Simulation summary

[r2SCAN] H at an interstitial site in amorphous In-Ga-Zn oxide (In:Ga:Zn = 2:1:1 at. ratio), 171-atom sample no. 8, Fermi level at the conduction band minimum, against ½H2 (remark: a learned potential made the glass; the activation energy is too high, to judge by measurements): lowest formation energy plus long-range migration barrier (charge +1) = -0.02 eV
[r2SCAN] hydrogen interstitial in a-Ga2O3, 180-atom sample no. 6, Fermi level at the conduction band minimum, against ½H2 (remark: a learned potential made the glass; the activation energy is too high, to judge by measurements): lowest formation energy plus long-range migration barrier (charge +1) = 0.89 eV
[DD-PBE0] missing oxygen atom in amorphous In-Ga oxide with an In-to-Ga atomic ratio of 2:1, 180-atom sample no. 8, Fermi level at the conduction band minimum, against ½O2 (remark: a learned potential made the glass; not checked against measurements; the highest saddle's energy is only estimated): lowest formation energy plus long-range migration barrier (charge +2) = 2.95 eV
[r2SCAN] missing oxygen atom in amorphous In-Zn oxide with an In-to-Zn atomic ratio of 1:2, mean over samples, Fermi level at the conduction band minimum, against ½O2 (remark: a learned potential made the glass; not checked against measurements): lowest formation energy plus long-range migration barrier (charge +2) = 2.67 eV
[HSE06] V_O in a-In-Ga-Zn-O (In:Ga:Zn = 4:1:1), 174-atom sample no. 2, Fermi level at the conduction band minimum, against ½O2 (remark: a learned potential made the glass; not checked against measurements; the highest saddle's energy is only estimated; corrected for the glass's own relaxation): lowest formation energy plus long-range migration barrier (charge +2) = 3.20 eV
[DD-PBE0] H at an interstitial site in amorphous In-Ga-Zn oxide (In:Ga:Zn = 5:1:3 at. ratio), mean over samples, Fermi level at the conduction band minimum, against ½H2 (remark: a learned potential made the glass; the activation energy is too high, to judge by measurements): lowest formation energy plus long-range migration barrier (charge +1) = 0.35 eV
[DD-PBE0] H_i defect in amorphous In-Ga oxide, cation ratio In:Ga = 1:1, 180-atom sample no. 5, Fermi level at the conduction band minimum, against ½H2 (remark: a learned potential made the glass; the activation energy is too high, to judge by measurements): lowest formation energy plus long-range migration barrier (charge +1) = 0.77 eV
[DD-PBE0] interstitial H in amorphous In-Zn oxide (In:Zn = 5:1), 174-atom sample no. 6, Fermi level at the conduction band minimum, against ½H2 (remark: a learned potential made the glass; the activation energy is too high, to judge by measurements): lowest formation energy plus long-range migration barrier (charge +1) = -0.07 eV
[HSE06] H at an interstitial site in amorphous In-Ga-Zn oxide (In:Ga:Zn = 1:2:1 at. ratio), 171-atom sample no. 4, Fermi level at the conduction band minimum, against ½H2 (remark: a learned potential made the glass; the activation energy is too high, to judge by measurements): lowest formation energy plus long-range migration barrier (charge +1) = 0.38 eV
[r2SCAN] H at an interstitial site in amorphous In-Ga-Zn oxide (In:Ga:Zn = 1:3:6 at. ratio), 154-atom sample no. 7, Fermi level at the conduction band minimum, against ½H2 (remark: a learned potential made the glass; the activation energy is too high, to judge by measurements): lowest formation energy plus long-range migration barrier (charge +1) = 0.31 eV
[DD-PBE0] an O vacancy in amorphous In-Zn oxide (In:Zn = 2:1), 168-atom sample no. 2, Fermi level at the conduction band minimum, against ½O2 (remark: a learned potential made the glass; not checked against measurements): lowest formation energy plus long-range migration barrier (charge +2) = 2.70 eV
[HSE06 (relaxed in HSE06)] H at an interstitial site in amorphous In-Ga-Zn oxide (In:Ga:Zn = 1:3:2 at. ratio), 168-atom sample no. 6, Fermi level at the conduction band minimum, against ½H2 (remark: a learned potential made the glass; the activation energy is too high, to judge by measurements): lowest formation energy plus long-range migration barrier (charge +1) = 0.73 eV